First-principles data

At the DFT (r2SCAN) level, Mo at the Σ9 (221)[1-10] symmetric tilt grain boundary in fcc Rh (substituting for Rh 3.6 Å from the boundary plane, one solute atom per 0.87 nm²) (remark: this method missed its lab check) shows a solute segregation energy, referenced to a substitutional site in bulk Rh (negative values favour segregation) of -0.17 eV.